Calculated properties

Crystal & Symmetry & Theory & Result \\
\hline
In2Cu2O5 & Pna21 & r2SCAN & C44 54.8 GPa; C55 77.4 GPa; C66 32.2 GPa \\
LaAg5Cl8 & I-4 & r2SCAN shifted to the HSE06 gap & n(0) 1.99; clamped-ion dielectric permittivity ε(∞) 3.96; RI at 589 nm 2.04; optical anisotropy Δn in the long-wavelength limit 0.012; birefringence at a wavelength of 589 nm 0.013; Abbe number V_d 28 \\